Simulation summary

compound & symmetry & functional & remark & result \\
\hline
AgCN & P6mm & MS-PBEl & - & hole mass (harmonic mean over directions) 1.278 m_e \\
CaSrBiAsO6 & R3 & DFT-r2SCAN & - & hole mass (harmonic mean over directions) 1.376 m_e \\
RbBrF$_2$ & R-3m & r²SCAN+D3(BJ) & - & hole mass (harmonic mean over directions) 2.764 m_e \\
Ba$_2$LiAgP$_2$ & C2/m & DFT-r2SCAN & - & hole mass (harmonic mean over directions) 0.260 m_e; highest zone-centre vibration of the computed cell 366.7 cm⁻¹; energy of mixing from BaAgP and BaLiP in the P63/mmc structure -0.572 meV/atom \\
Ga$_2$Al$_2$Te$_3$SSe$_2$ & P1 & HISS & - & hole mass (harmonic mean over directions) 0.782 m_e; energy of mixing from GaAlS2Se and GaAlTe2Se in the Cm structure 12.74 meV/atom \\
K2CdSiO4 & I-4 & DFT-r2SCAN & - & hole mass (harmonic mean over directions) 4.404 m_e \\
SrP$_2$O$_6$ & C2/m & r²SCAN+D3(BJ)-ATM & - & hole mass (harmonic mean over directions) 2.534 m_e \\
Sn$_2$PbSiO$_8$ & Cmm2 & r²SCAN-L & - & hole mass (harmonic mean over directions) 1.717 m_e \\
CuGaC$_4$P$_3$N & R3m & DFT-PBEsol & doubtful: it relaxed to a cell whose proportions differ from the given one's by over 8% & hole mass (harmonic mean over directions) 2.112 m_e; shear modulus (Hill average) 3.79 GPa; Young's modulus (Hill average) 10.46 GPa; highest zone-centre vibration of the computed cell 2254 cm⁻¹; energy of mixing from CuGaC4N4 and CuGaC4P4 in the P-43m structure -28.13 meV/atom; Poisson's ratio (Hill average) 0.379 \\
Sr$_2$MgSb$_2$ & Cmc2$_1$ & DFT-PBEsol & - & hole mass (harmonic mean over directions) 0.400 m_e; shear modulus (Hill average) 19.66 GPa; Young's modulus (Hill average) 49.26 GPa; Poisson's ratio (Hill average) 0.253; longitudinal speed of sound in a polycrystal 3.651 km/s \\
SrZn$_2$Cl$_5$F & Cm & DFT-PBEsol & doubtful & hole mass (harmonic mean over directions) 2.693 m_e \\
NaTl$_4$Br$_3$I$_2$ & C2/m & rev-vdW-DF2 & - & hole mass (harmonic mean over directions) 0.949 m_e \\